{"formula": "monoclinic Ag2Ga2S3Te", "sg": "C2, No. 5", "xc": "MS-PBEl", "remark": "doubtful: it includes the strain energy of another functional's geometry", "alloy formation enthalpy from the I-42d parent compounds AgGaS2 and AgGaTe2 [meV atom⁻¹]": 27.33}